Computed values

[HISS + one-dimensional multiphonon theory with HSE06 coupling] hexagonal GaN, complex formed by a Ga vacancy and N-site S, net spin 2 μB at charge 0 and 1 μB at charge -1 (remark: from an extrapolated curve; other routes probably dominate; such values missed their lab check badly, and real capture can be far faster): direct MPE hole capture cross section at 300 K (initial charge -1) = 3.2e-20 cm²
[HISS + one-dimensional multiphonon theory with HSE06 coupling] β-Ga2O3, Ga-site K, on the Ga site with 6 O neighbours at a mean 2.00 Å, net spin 1 μB at charge +1 and 0 μB at charge 0 (remark: the same atoms are lower as another defect; the host also self-traps holes; from an extrapolated curve; such values missed their lab check badly, and real capture can be far faster): direct MPE hole capture cross section at 300 K (initial charge 0) = 1.2e-15 cm²
[HISS + one-dimensional multiphonon theory with HSE06 coupling] bixbyite In2O3 in Ia-3, Ga on In's site next to a vacancy of In, on the In site with 6 O neighbours at a mean 2.19 Å and the In site with 6 O neighbours at a mean 2.19 Å, net spin 2 μB at charge +1 and 1 μB at charge 0 (remark: the same atoms are lower as another defect; other routes probably dominate; such values missed their lab check badly, and real capture can be far faster): σn(T = 300 K) for direct multiphonon capture of an electron at a defect of charge +1 = 2.8e-16 cm²
[HSE06 + one-dimensional multiphonon theory] zinc-blende InP, In-site Pt, net spin 2 μB at charge +1 and 3 μB at charge 0 (remark: the spin is unsure; from an extrapolated curve; such values missed their lab check badly, and real capture can be far faster): direct MPE hole capture cross section at 300 K (initial charge 0) = 9.8e-15 cm², direct MPE hole capture cross section at 150 K (initial charge 0) = 5.4e-15 cm², direct MPE hole capture cross section at 450 K (initial charge 0) = 1.3e-14 cm², hole capture coefficient Cp at 300 K by direct multiphonon capture, initial charge state 0 = 1.4e-07 cm³/s, Ea of the hole-capture cross-section σp(T) around 300 K (initial charge state q = 0) = 0.02 eV
[r²SCAN + one-dimensional multiphonon theory with HSE06 coupling] 4H-SiC, complex formed by Si-site Sc and Si-site As, on the hexagonal site of Si and the quasi-cubic site of Si, net spin 1 μB at charge +1 and 0 μB at charge 0 (remark: one charge would lose its carrier to a band; such values missed their lab check badly, and real capture can be far faster): direct MPE hole capture cross section at 300 K (initial charge 0) = 5e-16 cm²
[HISS + one-dimensional multiphonon theory with HSE06 coupling] zinc-blende GaAs in F-43m, S on As's site next to interstitial H, net spin 0 μB at charge +2 and 1 μB at charge +1, in a metastable form at charge +1 (remark: one charge is never the lowest (negative U); the pair isn't bound at some charges; from an extrapolated curve; such values missed their lab check badly, and real capture can be far faster): σn(T = 300 K) for direct multiphonon capture of an electron at a defect of charge +2 = 5.6e-14 cm²
[r²SCAN + one-dimensional multiphonon theory with HSE06 coupling] InGaZnO4 in P2/m, No. 10, complex formed by a Zn vacancy and Ga on the Zn site, with its cations ordered, net spin 1 μB at charge +2 and 0 μB at charge +1 (remark: one charge is never the lowest (negative U); from an extrapolated curve; depends on where the coupling is taken; such values missed their lab check badly, and real capture can be far faster): direct MPE hole capture cross section at 300 K (initial charge +1) = 2.3e-22 cm²
[HISS + one-dimensional multiphonon theory with HSE06 coupling] wurtzite AlN in P63mc, No. 186, complex formed by a N vacancy and Al-site B, net spin 1 μB at charge 0 and 0 μB at charge -1 (remark: a lower electronic state was found; one vibration describes it poorly; near or past the s-wave limit, so it only shows fast capture; depends on where the coupling is taken; such values missed their lab check badly, and real capture can be far faster): σn(T = 300 K) for direct multiphonon capture of an electron at a defect of charge 0 = 3.8e-13 cm²
[HSE06 + one-dimensional multiphonon theory] MgO in Fm-3m, Co on Mg's site, net spin 3 μB at charge 0 and 2 μB at charge -1 (remark: other routes probably dominate; such values missed their lab check badly, and real capture can be far faster): σn(T = 300 K) for direct multiphonon capture of an electron at a defect of charge 0 = 1.2e-19 cm², σn(T = 150 K) for direct multiphonon capture of an electron at a defect of charge 0 = 1.7e-19 cm², σn(T = 450 K) for direct multiphonon capture of an electron at a defect of charge 0 = 9.4e-20 cm², nonradiative electron capture coefficient at 300 K, direct multiphonon emission, for a center initially in charge state 0 = 2.3e-12 cm³/s, Ea of the electron capture cross section around 300 K, defect initially in charge state 0 = -0.01 eV
[HSE06 + one-dimensional multiphonon theory] quartz (SiO2) in P3221, No. 154, complex formed by an O vacancy and an O vacancy, net spin 0 μB at charge 0 and 1 μB at charge -1, in a metastable form at charge 0 (remark: such values missed their lab check badly, and real capture can be far faster): σn(T = 300 K) for direct multiphonon capture of an electron at a defect of charge 0 = 9.6e-15 cm², σn(T = 150 K) for direct multiphonon capture of an electron at a defect of charge 0 = 1.3e-14 cm², σn(T = 450 K) for direct multiphonon capture of an electron at a defect of charge 0 = 7.8e-15 cm², nonradiative electron capture coefficient at 300 K, direct multiphonon emission, for a center initially in charge state 0 = 1.6e-07 cm³/s, Ea of the electron capture cross section around 300 K, defect initially in charge state 0 = -0.01 eV
[DD-r²SCAN + one-dimensional multiphonon theory with HSE06 coupling] diamond cubic Si in Fd-3m, No. 227, complex formed by interstitial O and substitutional Al, net spin 1 μB at charge 0 and 0 μB at charge -1 (remark: one charge is never the lowest (negative U); from an extrapolated curve; near or past the s-wave limit, so it only shows fast capture; such values missed their lab check badly, and real capture can be far faster): direct MPE hole capture cross section at 300 K (initial charge -1) = 6.1e-13 cm²
[HISS + one-dimensional multiphonon theory with HSE06 coupling] monoclinic ZrO2 in P21/c, Mg on Zr's site, net spin 1 μB at charge +1 and 0 μB at charge 0 (remark: the same atoms are lower as another defect; the carrier changes its orbital on the way; the host also self-traps holes; from an extrapolated curve; near or past the s-wave limit, so it only shows fast capture; such values missed their lab check badly, and real capture can be far faster): direct MPE hole capture cross section at 300 K (initial charge 0) = 2.1e-14 cm²